DFT results

MnIn2GaO6 (space group P1, triclinic) by r²SCAN+U -> elastic constant (C44) 68.3 GPa, elastic constant (C55) 75.1 GPa, elastic constant (C66) 85.6 GPa, elastic constant (C14) -10.4 GPa, elastic constant (C15) -17.8 GPa, elastic constant (C16) 19.5 GPa
Pd13B2 (space group P-1, triclinic) by DFT (r2SCAN) -> elastic constant (C45) 3.8 GPa, elastic constant (C46) 2.3 GPa, elastic constant (C56) -5.2 GPa
Zr2Ni6Cu (space group C2/m, monoclinic) by DFT (r2SCAN) -> elastic constant (C11) 317 GPa, elastic constant (C12) 140 GPa, elastic constant (C13) 116 GPa, elastic constant (C22) 308 GPa, elastic constant (C23) 123 GPa, elastic constant (C33) 329 GPa
Sr3MoO6 (space group R-3) by DFT (r2SCAN) -> elastic constant (C11) 167 GPa, elastic constant (C12) 69.2 GPa, elastic constant (C13) 77.5 GPa, elastic constant (C33) 137 GPa, elastic constant (C44) 31.7 GPa, elastic constant (C14) -0.9 GPa